formula & space group & functional & result \\
\hline
N3 O6 Rh1 & R-3, #148 & r²SCAN & computed VBM–CBM gap 3.18 eV \\
Ag1 Ga1 O2 Sn1 & P2/m, #10 & r2SCAN+rVV10 & V/N 15.0 Å^3/atom \\